DFT results

According to HSE12s, a (11-20)-oriented surface of rhombohedral cadmium sulphide (space group #160) (4.1 Å thick) has an ionisation energy of 6.78 eV. Measurements on CdS (phase not stated) find an ionisation energy of 7.26 eV (photothreshold).